gaseous [V(OEt)4]2 by PBE0-D3(BJ) (remark: a ground state's spin is unsure) -> closest V-O separation between the central atom and its ligands 1.770 Å, max. V-O bond length (central atom to ligand) 2.085 Å, intrinsic atomic orbital charge on the central V 1.51 e, Q<sub>Bader</sub> of the central V 2.20 e, distance between the two central atoms 3.169 Å
gaseous VO(OMe)2⁺, singlet, cation of: dimethoxooxovanadium by ωB97X-D3(BJ) -> shortest V–O bond length (central atom to ligand) 1.533 Å, longest centre–ligand distance r<sub>max</sub>(V–O) 1.692 Å, θ<sub>min</sub>(O–V–O) 111 deg, max. bond angle O-V-O 114 deg